Formula  System  Method  Remark  Result
a-In–Ga–Zn–O with cation ratio In:Ga:Zn = 3:1:1  hydroxyl's O at interstitial H (charge -1; with two electrons trapped on metals)  HSE06 on r2SCAN geometries  such values missed their lab check; a learned potential made the glass; most sites may ionize in a larger cell; most sites include a lasting rearrangement of the glass; most sites are probably less stable than at charge +1  ¹⁷O C_Q magnitude (mean of 15 sites) 6.05 MHz; minimum magnitude of the ¹⁷O quadrupolar coupling constant C_Q over 15 sites 3.06 MHz; ¹⁷O NMR quadrupolar coupling magnitude abs(C_Q), highest of 15 sites 7.64 MHz; site-to-site variation in the absolute ¹⁷O quadrupole coupling constant C_Q (1σ, 15 sites) 1.19 MHz; size of the quadrupole coupling C_Q of ¹⁷O (mean over the 5 sites where it's bonded to 2 In) 6.59 MHz; average magnitude of C_Q = e²qQ/h for ¹⁷O over the 3 sites with a bonding environment of 2 In and 1 Zn 5.07 MHz
reaction CO* → C* + O* on Ni/Si-terminated NiSi(111) precovered with 13.0 Si per nm²  in-plane cell area 1.16 nm²  RPBE//rev-vdW-DF2  not checked against measurements; the surface itself rearranges  Δ_rE for separately adsorbed species -1.01 eV